Computed values

Task: estimate the PET-MAD-S 1.6+D3(BJ) (machine-learned potential) result for triclinic K2In2AsP in P-1.
Answer: bulk modulus 31 GPa

Task: estimate the PBEsol result for CuAlTe2 in I-42d.
Answer: bulk modulus 58 GPa